Simulation summary

ZrCuSn (P63mc), +1% biaxial strain parallel to (0001) by HSE06 => density of states within about 0.2 eV of the Fermi energy 0.368 states/eV per atom, strain energy 2.712 meV per atom, avg. in-plane stress (+ = tension) 2.361 GPa
Al2S3 (Imm2) by PBEsol => calculated energy band gap 1.85 eV [experimental value: Al2S3 (P61): band gap = 4.1 eV]